Simulation summary

an extra In atom in amorphous SiOₓ with x = 1.75, charge 0, mean over cells' lowest sites | r²SCAN+rVV10 on r²SCAN geometries (remark: not checked against measurements; the glass is a bond-switching model) | heat of solution relative to bulk In 1.78 eV | formation energy with μ_In set to the energy of an isolated In atom -0.87 eV
(2×1)-reconstructed Ge(100) surface with each dimer atom capped by a single H, etch step (*Ge)2(*GeH)GeI + HI(g) → (*Ge)2GeI2 + *GeH2 (HI breaking the Ge-Ge dimer bond), simulation cell of 1.28 nm² | r²SCAN+rVV10 (remark: not checked against measurements) | energy change on adsorption of the intact reactant (negative if bound) -0.22 eV | product energy relative to the separated reactants -0.21 eV
a-HfO₂ (6.7 OH/nm²), Si atom (bonded to 3 Cl and Si, and to 2 O of the surface) of intact adsorbed Si2Cl6, surface coverage 0.84 nm⁻² | r²SCAN+rVV10 (remark: one small patch, and a learned potential made the glass; at best metastable, as a reacted form is lower) | minimum Si–Cl bond length 2.21 Å | longest Si–Cl bond length 2.38 Å | silicon–silicon bond length 2.37 Å | distance from Si to the nearest surface O atom 1.76 Å | longest Si–O(surf) bond length 1.81 Å | height above the topmost non-hydrogen atom of the adsorbate-free surface 0.1 Å
the aqueous cleavage of the Ge-Ge bond of Ge(OH)2F-GeH3 (a cluster model of germanium) by F⁻, 3 further explicit waters, etchant at 1 mol/L, associative path | ωB97M-V/SMD//B3LYP-D4 (remark: this method missed its lab check) | electronic energy of the entrance-channel complex relative to the separated-reactant asymptote -52.3 kJ mol⁻¹ | E_elec rel. to isolated reactants (TS1, Ge-O formation/H transfer) 54.0 kJ mol⁻¹ | electronic energy change from the separated reactants to the first intermediate (adduct) -42.6 kJ mol⁻¹ | relative electronic energy of TS2 (Ge–F bond forming, separated reactants = 0) 28.5 kJ mol⁻¹ | electronic energy of the adduct intermediate IM2 with respect to the separated reactants -15.0 kJ mol⁻¹ | electronic energy of the third transition state relative to the separated reactants (Ge-Ge breaks) 65.7 kJ/mol
wurtzite Al₀.₆₇Sc₀.₃₃N(0001) film sandwiched between Ti-terminated TiN(111) electrodes under short-circuit conditions, 8 cation planes thick, ordered alloy with zigzag chains of the rarer cation, rock-salt TiN strained to fit the film, abrupt single-domain model, with Ta in place of the metal of the electrode's first plane at its top interface | r²SCAN+rVV10 (remark: not checked against measurements; the electrode is strained by up to 5.6%; an electrode reconstructed; such voltages were far off in lab checks, mostly with the wrong sign) | Vbi at D = 0 (top electron barrier minus bottom) -0.06 V
CH₄ adsorbed on low-quartz SiO₂(10-10) with 7.6 vicinal silanols per nm², intact molecule, surface coverage 0.76 nm^-2 | r²SCAN+rVV10 | deformation energy of the surface 0.00 eV | adsorbate distortion energy 0.00 eV | interaction term of the adsorption energy, with adsorbate and surface in their deformed geometries -0.14 eV | dispersion component of the adsorption energy from the nonlocal correlation functional -0.09 eV | ΔE_ZPE on adsorption 0.03 eV | top harmonic vibrational wavenumber of the adsorbate 3150 cm^-1
Si2H6 adsorbed on Ir(211) precovered with 1.6 hfac per nm², 1.82 nm² cell, hfac: hexafluoroacetylacetonate | rev-vdW-DF2 (remark: it may split as it lands) | net charge of the adsorbed species by Bader analysis 0.04 e | Δφ on adsorption 0.06 eV | top harmonic vibrational frequency of the adsorbed species 2183 cm^-1
amorphous mixed oxide of indium, gallium and zinc in the atomic proportions 3:1:1, O atom (bonded to 2 In and 1 Ga; to 3 In and 1 Ga without the defect; 3.16 Å from the defect) at an O vacancy (charge +2; the missing O was bonded to 4 In; nearest metals In at 2.2 Å, In at 2.5 Å, In at 2.6 Å, In at 2.7 Å and In at 3.1 Å) | r2SCAN meta-GGA (remark: such values missed their lab check; a learned potential made the glass) | electric quadrupole coupling constant C_Q of the O-17 nucleus 4.89 MHz | EFG asymmetry parameter η 0.30
diffusion of the pair of substitutional As and a vacancy on Si sites along the coincidence interface of tetragonal MoSi2(110) with Ti-terminated TiN(111), coincidence-site match of 4:9 surface cells, θ = 0.1°, TiN strain 0.9%, 0.6% | DFT (PBEsol) (remark: the same calculation in r2SCAN missed its lab check; an idealized interface) | segregation energy relative to the same defect in bulk MoSi₂ (negative = favourable) -1.18 eV
hexagonal rhenium (P6₃/mmc, No. 194), carbon hopping between interstitial positions, slowest direction, parallel to [001] | r²SCAN+rVV10 + harmonic transition-state theory on rescaled r²SCAN geometries and vibrations (remark: the same calculation in r2SCAN missed its lab check on diffusivities) | common logarithm of the diffusion constant in m² s⁻¹ at 100 °C -45.2 | common logarithm of the diffusion constant in m² s⁻¹ at 400 °C -27.7 | common logarithm of the diffusion constant in m² s⁻¹ at 800 °C -19.5 | apparent activation energy of the diffusion coefficient at 400 °C 2.92 eV | common logarithm of the diffusion frequency factor D₀ in m²/s at 400 °C -5.8
bare Pt(111) substrate, ordered monolayer of the phosphonic acid C12H11O3P (R-PO(OH)2 → RPO3H* + ½ H2, R = biphenyl-4-yl), 3.75 molecules/nm², 1 per cell | optB88-vdW on rev-vdW-DF2 geometries (remark: this kind of calculation missed its lab check; such changes were mostly too negative; noisy by about 0.05 eV) | work function change upon coating -1.98 eV
gaseous GeMe3, name: trimethylgermanium | binary-encounter-Bethe (BEB) theory on Hartree-Fock orbitals with an ωB97M-V threshold (remark: this method missed its lab check) | peak total electron-impact ionisation cross-section 12.7 Å²
TiN(100) (clean surface), N atom (bonded to 2 C and Sn; N-C 1.44 Å, N-Sn 2.02 Å) of intact adsorbed Sn(NMe2)4, surface coverage 0.86 nm⁻² | r²SCAN on r²SCAN+rVV10 geometries (remark: at best metastable, as a reacted form is lower; the hole is probably overscreened in this small cell; a charge-transfer final state, so the main line may lie higher) | Bader charge on N in the core-hole state, including the charge of the hole -1.19 e | adsorbate Bader electron gain in the core-hole state (overstates charge transfer) 0.90
beta-silicon nitride, Pd_Si, charge 0, spin 1, about C1 symmetry, nucleus: N with 2 Si at 1.72 to 1.73 Å and 1 Pd at 1.98 Å, 1.98 Å from the atom with the most spin | r²SCAN on HSE06 geometries (remark: the ground state is unsure) | ∫(ρ↑ − ρ↓) dV over the atom's Voronoi cell 0.146 electrons
cleavage of adsorbed CH₃CH₂OH to adsorbed CH₂CH₂OH plus adsorbed H on Mo(110) precovered to 1.1 PhMe per nm², in-plane cell area 1.75 nm² | RPBE//rev-vdW-DF2 | forward activation barrier from the adsorbed reactant 0.98 eV | Ea,rev (from separately adsorbed products) 1.14 eV
Ce_Zn-doped Zn₂SnO₄ (P₄₁₂₂) at 12.5% site fraction, 3.1×10²¹ Ce/cm³, periodic supercell, dopant charge state q = 0, site next to 4 O, undoped r2SCAN cell parameters, SOC not included | TASK on r²SCAN geometries (remark: not checked against measurements) | mean energy of the third-lowest majority-spin Ce f level in the conduction band (above the valence band edge) 5.26 eV | bottom of the third-lowest majority-spin Ce f level in the conduction band (above the valence band edge) 4.86 eV | top of the third-lowest majority-spin Ce f level in the conduction band (above the valence band edge) 5.76 eV | filling of the third-lowest majority-spin Ce f level in the conduction band 0.0 % | share on Ce of the third-lowest majority-spin Ce f level in the conduction band 90 %